Simulation summary

Crystal	Space group	Case	Functional	Remark	Result
Zr₃Ti₁₀Mo₂N₁₅	P1	close pair	r2SCAN+SOC	doubtful: it includes the strain energy of another functional's geometry	pair interaction energy E_int (negative values indicate attraction) 0.088 eV
L12 Fe3Ni	Pm-3m	(111) surface, 8.3 Å film	GGA-PBE	-	surface formation energy 2.09 J/m^2